When a Si atom (bonded to 3 O at 1.65 to 1.70 Å and 1 Si at 2.41 Å; 1.2 Å from the defect's centre; 5.1 Å into the amorphous SiO2 from the electrode's outer plane) at an O vacancy (3.9 Å into the amorphous SiO2 from the electrode's outer plane) in a stack of amorphous SiO2 film with TaN(001) top and bottom electrodes and 4.0 × 10¹⁴ cm⁻² of extra oxygen is calculated with LAK ΔSCF on r2SCAN geometries (remark: atoms' shifts narrowly missed their lab check; one small model of the interface; the oxide's binding energies are probably too high), the Fermi-level-referenced Si 2p binding energy (calibrated with one measured line) is 102.59 eV.
When a Si atom (bonded to 2 O at 1.66 to 1.76 Å, 1 N at 1.93 Å and 1 Ti at 2.56 Å; 2.9 Å from the defect's centre; 2.0 Å into the amorphous SiO2 from the electrode's outer plane) at H on O's site (2.0 Å into the amorphous SiO2 from the electrode's outer plane) in a stack of amorphous SiO2 between TiN(001) electrodes with 1.7 more O per nm² is calculated with r2SCAN ΔSCF (remark: atoms' shifts narrowly missed their lab check; one small model of the interface; the oxide's binding energies are probably too high), the Fermi-level-referenced Si 2p binding energy (calibrated with one measured line) is 101.58 eV.